DFT results

rhombohedral double perovskite Ba₂BiO₆Ta by GGA-PBEsol → volume per atom 15.6 Å³ per atom